crystal & system & theory & remark & +2/+1 CTL referenced to the VBM of amorphous In$_2$O$_3$ [eV] \\
\hline
defect complex V_In + 3 H near the heterointerface of an amorphous HfO$_2$ film on amorphous In$_2$O$_3$ & d$_{int}$ = 3.0 Å (in a-In$_2$O$_3$, from interface #1) & HISS & one site in one model; a metastable level in HSE06; the glass itself may hold the carrier; the same calculation in HSE06 missed its lab check & 2.58 \\